When PbZn3Se2STe [Cm] is calculated with DFT (LDA), the energy of formation is -0.5 eV per atom.

We ran DFT-r2SCAN on Ba2Sc2O5 [C2/m] and found that its lowest optical phonon at the zone centre (negative if imaginary) is 83.38 cm⁻¹, its mean electronic relative permittivity is 3.858 and its long-wavelength refractive index (mean over directions) is 1.964.

We ran WC on Sn2PbO6 [Cm] (remark: doubtful) and found that its hole mass (harmonic mean over directions) is 1.909 m_e.

We ran DFT-HSE06 on MgScPt [Cmcm] (-1.5% (001) biaxial strain) and found that its volume is 18 Å³ per atom.

When InAl5As3P3 [P3m1] is calculated with r2SCAN-L, the hole mass (harmonic mean over directions) is 0.336 m_e.

We ran SCAN on NbIrPb [F-43m] (remark: doubtful: it includes the strain energy of another functional's geometry) and found that its energy of formation is -0.4 eV per atom.

We ran PET-OMat-S (machine-learned potential) on Hf2NbBi [P4/mmm] and found that its elastic constant C44 is 51.38 GPa, its Poisson's ratio (Hill average) is 0.309, its longitudinal speed of sound in a polycrystal is 3.782 km/s, its transverse speed of sound in a polycrystal is 1.987 km/s and its elastic Debye temperature is 236.9 K.

We ran HISS on Sn3Si2 [R3m] and found that its mean electron mass is 0.15 electron masses.

We ran HSE06+BSE on MgTiF6 [Fm-3m] and found that its binding energy of the lowest direct exciton is 3.607 eV, its energy of the lowest bright exciton is 4.599 eV and its refractive index at 589 nm with excitons is 1.563.

When AgY4Ga3 [P4/mmm] is calculated with AM05 (remark: doubtful: it includes the strain energy of another functional's geometry), the energy of formation is -0.6 eV per atom.

When Pb6SnTe7 [R-3m] is calculated with DFT (LDA) (remark: doubtful: it includes the strain energy of another functional's geometry), the energy of formation is -0.3 eV per atom.

When HfPtSSe3 [P3m1] (+4.5% (0001) biaxial strain) is calculated with r2SCAN+D3(BJ), the energy relative to the unstrained cell is 45.76 meV/atom and the mean in-plane stress, positive in tension is 6.799 GPa.